Formula, Space group, Case, Method, Remark, Result
cubic InP, F-43m, "sodium atom occupying an indium lattice site (Na_In), charge -1, spin 1/2, about C3v symmetry, nucleus: In with 4 P at 2.50 to 2.58 Å, 5.17 Å from the atom with the most spin, mean of 6 alike", HSE06, the isotropic part lacks core polarization, "isotropic part of the ¹¹⁵In hyperfine interaction -6.02 MHz; axial component of the ¹¹⁵In hyperfine tensor, (A∥ − a_iso)/2 -0.21 MHz"
MgZn₇Se₈ (magnesium zinc selenide), F-43m, "silver interstitial defect (Agᵢ), alloy with ordered site occupancies", r2SCAN with HSE06 band edges, a lower state may be missing, q_max (stable charge states) 1 e; lowest stable defect charge state 0.00 e
"hydroxylated α-Al2O3(0001), with 15.3 bridging OH per nm²", -, "band of the symmetric Mo-F stretch of F bonded to Mo (mixed with the Al-O stretch of OH bonded to two Al; bend of OH bonded to two Al; one mode per cell) at the reacting site before the step O-H* + O-MoF5* → (O)2MoF4* + HF (earlier: MoF6 binds at O-H and loses F as HF), 1.4 nm² cell", r2SCAN+rVV10, "not checked against measurements; less sure, as it couples to atoms that were held", IR intensity per cell with the field normal to the surface 46 km/mol
4H-SiC, -, "titanium–beryllium complex (Ti_Si–Be_Si), 4H polytype, charge -1, spin 1/2, on the hexagonal site of Si and the quasi-cubic site of Si, about C1 symmetry, nucleus: Ti with 4 C at 1.95 to 2.06 Å, part of the defect, 4.42 Å from the atom with the most spin", HSE06, transition-metal guests' couplings missed their lab check, "A_iso(⁴⁷Ti) -0.11 MHz; axial component of the ⁴⁷Ti hyperfine tensor, (A∥ − a_iso)/2 -0.52 MHz"
fluorinated anatase TiO₂ (101) with 5.2 terminal F per nm² plus 5.2 bridging F per nm², -, "surface Ti atom (bonded to 2 F and 4 O, and to O of the adsorbate; 1.5 Å below the adsorbate-free surface's top heavy atom) beside intact adsorbed EtOH, areal coverage of 0.86 per square nanometer", r2SCAN ΔSCF on r2SCAN+rVV10 geometries, "its lab check passed, but had no case like this; less sure, as electrons probably drifted into a level that the hole pulls down; less sure for a transition metal in a compound", Ti 2p3/2 chemical shift referenced to the substrate's own Ti 2p3/2 line 0.67 eV; final-state (screening) contribution to the Ti 2p3/2 binding energy shift from the substrate line 0.26 eV
transition state of the gas-phase reaction Hf(CH3)2Cp2 + SiH(NH2)3 → HfH(CH3)2Cp + Si(NH2)3(cyclo[CHCHCHCHCH]), -, singlet path; second reactant: a molecular model of a hydride on nitride; surface modeled: silicon nitride, ωB97X-D3(BJ), "another of the model's groups binds in the highest saddle, which may lie too low", bond-breaking Hf···C distance 2.64 Å; Mayer bond order (MBO) of the Hf–C bond being broken 0.54; bond-breaking Si···H distance 1.58 Å; Mayer bond order (MBO) of the Si–H bond being broken 0.64; r_Hf–H (forming bond) 2.13 Å; Mayer bond order of the forming Hf-H bond 0.36
the reaction Si2H6* + F* → SiH3SiH2* + HF* on Mo(321) precovered with 10.8 F per nm², -, 1.11 nm² cell, optB88-vdW//rev-vdW-DF2, "the same calculation in rev-vdW-DF2 missed its lab check on clean surfaces' barriers; an adsorbate has partly split; an adsorbed state may be short-lived; it may split as it lands; the barrier may be far too high, as the path may not begin at the reactant's lowest pose", transition-state energy relative to the separately adsorbed reactants 2.02 eV
β-Si3N4(0001) with 6.0 NH2 and 6.0 NH per nm², -, "reaction N-H* + InCp → N-In* + CpH (first ligand exchange), 1.50 nm² cell", transition-state theory on HSE06-D3(BJ)//r2SCAN+rVV10 with a ωB97M-V cluster correction, r2SCAN+rVV10 missed its lab check on barriers, log10 of the gas-surface reaction rate per available site (s⁻¹) at a reactant partial pressure of 1 Torr and 100 °C -9.2; log10 of the gas-surface reaction rate per available site (s⁻¹) at a reactant partial pressure of 1 Torr and 200 °C -7.0; log10 of the gas-surface reaction rate per available site (s⁻¹) at a reactant partial pressure of 1 Torr and 300 °C -5.6; log10 of the gas-surface reaction rate per available site (s⁻¹) at a reactant partial pressure of 1 Torr and 400 °C -4.5; log10(k/s⁻¹) from the adsorbed state at 100 °C -4.3; log10(k/s⁻¹) from the adsorbed state at 200 °C -0.9